DFT results

HfO2 (Pca21), Zr on Hf's site next to interstitial O, charge +1, spin 1/2, about C1 symmetry by HSE06 (remark: this charge is never the stable one; the electron may be partly the host's own) => sum of Hf atomic spin populations -0.01 electrons, sum of O atomic spin populations 1.01 electrons, sum of Zr atomic spin populations -0.01 electrons